Q: What does optB88-vdW give for the TiNbN<sub>2</sub> (001) surface in #141 (t<sub>film</sub> = 8.6 Å)?
A: The electronic DOS in a window of about ±0.2 eV centered on the Fermi energy is 0.482 states/eV per atom.

Q: What does PBE give for fcc lithium metal?
A: The electronic DOS in a window of about ±0.2 eV centered on the Fermi energy is 0.497 states/eV per atom and the mean Fermi speed is 7.979 10⁵ m/s.

Task: estimate the r2SCAN result for the rock salt niobium monocarbide (001) surface (t<sub>film</sub> = 11.2 Å).
Answer: electronic DOS in a window of about ±0.2 eV centered on the Fermi energy 0.339 states/eV per atom

Task: estimate the PBEsol result for the ZrNiSi<sub>2</sub> (100) surface in #31 (t<sub>film</sub> = 7.7 Å).
Answer: electronic DOS in a window of about ±0.2 eV centered on the Fermi energy 0.359 states/eV per atom